tetragonal MoSnInYS8 (space group I-4m2, #119), at 1.5 gigapascals
functional: vdW-DF2
remark: doubtful
density of electronic states g(E) within roughly 0.4 eV on either side of the Fermi level: 0.301 states/eV per atom

orthorhombic intermetallic RuPtCu2Al8 (space group C222, #21), ε_biax = -2.25% in the (001) plane, all other strains zero
functional: GGA-PBE
density of electronic states g(E) within roughly 0.4 eV on either side of the Fermi level: 0.404 states/eV per atom

tetragonal tantalum germanide (Ta5Ge3) (space group I4/mcm, #140), ε_biax = +1.5% in the (001) plane, all other strains zero
functional: GGA-PBEsol
density of electronic states g(E) within roughly 0.4 eV on either side of the Fermi level: 0.391 states/eV per atom
elastic strain energy: 11.54 meV per atom
half-trace of the in-plane stress tensor (compression negative): 7.058 GPa

W3Nb3Al2C4 (space group P3m1), on the lattice of Ti3Nb3Al2C4
functional: GGA-PBEsol
density of electronic states g(E) within roughly 0.4 eV on either side of the Fermi level: 0.485 states/eV per atom

W3TaSe4Te4 (space group Pmm2)
functional: DFT-LDA
density of electronic states g(E) within roughly 0.4 eV on either side of the Fermi level: 0.266 states/eV per atom

trigonal cobalt nickel oxide (CoNi5O6) (space group P-3m1, #164), under biaxial strain of +1.2% in the (0001) plane
functional: GGA-PBEsol
density of electronic states g(E) within roughly 0.4 eV on either side of the Fermi level: 0.317 states/eV per atom
spin polarisation near the Fermi level: -61.85 %
largest single-site spin moment (m_max): 2.335 μB
elastic strain energy: 1.590 meV per atom
half-trace of the in-plane stress tensor (compression negative): 2.635 GPa

trigonal GaAlIn4N3P3 (space group P3m1, #156)
functional: PBEsol+D3(BJ)
density of electronic states g(E) within roughly 0.4 eV on either side of the Fermi level: 0.083 states/eV per atom

trigonal Sn3Si5C4Ge4 (space group P3m1, #156), at 5 gigapascals
functional: r²SCAN
density of electronic states g(E) within roughly 0.4 eV on either side of the Fermi level: 0.136 states/eV per atom

SnSi11 (space group P3m1)
functional: GGA-PBE
density of electronic states g(E) within roughly 0.4 eV on either side of the Fermi level: 0.074 states/eV per atom

CdGe2ZnO4 (space group P4mm), at 3 GPa
functional: TPSS
density of electronic states g(E) within roughly 0.4 eV on either side of the Fermi level: 0.086 states/eV per atom

hexagonal intermetallic HfAg3 (space group P63/mmc, #194), cell parameters taken from HfPd3
functional: GGA-PBEsol
density of electronic states g(E) within roughly 0.4 eV on either side of the Fermi level: 0.931 states/eV per atom

hexagonal ordered Ta0.5Nb0.5C (space group P-6, #174)
functional: LDA (VWN)
density of electronic states g(E) within roughly 0.4 eV on either side of the Fermi level: 0.592 states/eV per atom

trigonal Ti4HfS3Se7 (space group P3m1, #156), under biaxial strain of -2.4% in the (0001) plane
functional: GGA-PBEsol
density of electronic states g(E) within roughly 0.4 eV on either side of the Fermi level: 0.273 states/eV per atom

tetragonal niobium tungsten chromium nitride (NbWCr2N2) (space group P4/nmm, #129), P4/nmm ordering, 0% unlike pairs
functional: GGA-PBEsol
density of electronic states g(E) within roughly 0.4 eV on either side of the Fermi level: 0.478 states/eV per atom

E-phase NiTiSi, +3% [010] uniaxial strain
functional: GGA-PBE
density of electronic states g(E) within roughly 0.4 eV on either side of the Fermi level: 0.608 states/eV per atom
elastic strain energy: 6.814 meV per atom
σ_uniaxial (tensile > 0): 5.744 GPa

trigonal Mo5HfCN5 (space group P3m1, #156), under biaxial strain of -1.5% in the (11-20) plane
functional: r²SCAN
density of electronic states g(E) within roughly 0.4 eV on either side of the Fermi level: 0.388 states/eV per atom
elastic strain energy: 10.64 meV per atom
half-trace of the in-plane stress tensor (compression negative): -11.22 GPa

hexagonal intermetallic La7Ni3 (space group P63mc, #186)
functional: r²SCAN
density of electronic states g(E) within roughly 0.4 eV on either side of the Fermi level: 1.024 states/eV per atom

monoclinic GaAlNAs (space group Pm, #6)
functional: GGA-PBE
density of electronic states g(E) within roughly 0.4 eV on either side of the Fermi level: 0.089 states/eV per atom

Sr3CrN3 (space group P63/m), +3% uniaxial strain along [1-100], other dimensions held
functional: GGA-PBEsol
density of electronic states g(E) within roughly 0.4 eV on either side of the Fermi level: 0.260 states/eV per atom

monoclinic zirconium tungsten titanium silicide (ZrW4Ti3Si8) (space group Pm, #6), -0.75% [100] uniaxial strain
functional: GGA-PBE
density of electronic states g(E) within roughly 0.4 eV on either side of the Fermi level: 0.610 states/eV per atom
largest single-site spin moment (m_max): 0.000 μB
elastic strain energy: 0.390 meV per atom
σ_uniaxial (tensile > 0): -1.281 GPa

ScYN2 (space group C2/m), on the lattice of ScInN2
functional: GGA-PBE
density of electronic states g(E) within roughly 0.4 eV on either side of the Fermi level: 0.044 states/eV per atom

tetragonal tungsten chromium oxide (WCrO4) (space group P-421m, #113), ε_biax = +3% in the (110) plane, all other strains zero
functional: GGA-PBEsol
density of electronic states g(E) within roughly 0.4 eV on either side of the Fermi level: 0.207 states/eV per atom
largest single-site spin moment (m_max): 1.627 μB
elastic strain energy: 31.54 meV per atom
half-trace of the in-plane stress tensor (compression negative): 15.82 GPa

tetragonal AuCs2AsI6 (space group P4/mmm, #123), P4/mmm ordering, 33% unlike pairs
functional: PW91
density of electronic states g(E) within roughly 0.4 eV on either side of the Fermi level: 0.208 states/eV per atom

orthorhombic cobalt copper antimonide (CoCuSb6) (space group Pmn21, #31), +4.5% [010] uniaxial strain
functional: PBE+D3(BJ)
density of electronic states g(E) within roughly 0.4 eV on either side of the Fermi level: 0.515 states/eV per atom
elastic strain energy: 6.249 meV per atom
σ_uniaxial (tensile > 0): 1.950 GPa

orthorhombic cobalt tungsten phosphide (CoWP) (space group Pnma, #62), +1% [010] uniaxial strain
functional: r²SCAN
density of electronic states g(E) within roughly 0.4 eV on either side of the Fermi level: 0.545 states/eV per atom
elastic strain energy: 0.911 meV per atom
σ_uniaxial (tensile > 0): 2.538 GPa

trigonal WHg8SSe6 (space group P3m1, #156)
functional: DFT-LDA
density of electronic states g(E) within roughly 0.4 eV on either side of the Fermi level: 0.449 states/eV per atom

hexagonal CdSe (cadmium(II) selenide) (space group P63/mmc, #194)
functional: PBE+D3(BJ)
remark: doubtful
density of electronic states g(E) within roughly 0.4 eV on either side of the Fermi level: 0.047 states/eV per atom

trigonal bismuth selenide (Bi2Se) (space group P-3m1, #164), under biaxial strain of -2.4% in the (10-10) plane
functional: GGA-PBEsol
remark: doubtful
density of electronic states g(E) within roughly 0.4 eV on either side of the Fermi level: 0.419 states/eV per atom

monoclinic magnesium cobalt oxide (MgCo3O4) (space group P2/m, #10)
functional: GGA-PBEsol
density of electronic states g(E) within roughly 0.4 eV on either side of the Fermi level: 0.722 states/eV per atom
largest single-site spin moment (m_max): 2.353 μB

trigonal Hf2SSeTe2 (space group P3m1, #156)
functional: PBE+D3(BJ)
density of electronic states g(E) within roughly 0.4 eV on either side of the Fermi level: 0.227 states/eV per atom

hexagonal WS3 (tungsten(VI) sulfide) (space group P6/mmm, #191)
functional: GGA-PBEsol
density of electronic states g(E) within roughly 0.4 eV on either side of the Fermi level: 0.540 states/eV per atom

Mn2Pt2GaBi (space group R3m), spins ferromagnetic
functional: SCAN
density of electronic states g(E) within roughly 0.4 eV on either side of the Fermi level: 0.531 states/eV per atom
spin polarisation near the Fermi level: -12.77 %
largest single-site spin moment (m_max): 4.113 μB